Zr5GeTa2C2 in I4/mmm
functional: r²SCAN+SOC
remark: doubtful: the cell and its end members may not have kept one structure
ΔH_mix relative to Zr₃TaC (Pm-3m) and Ge₃TaC (Pm-3m): -68.88 meV atom⁻¹